formula  space group  functional  V/N [A^3/atom]
CaPt2Au4  I4/mmm  r²SCAN  19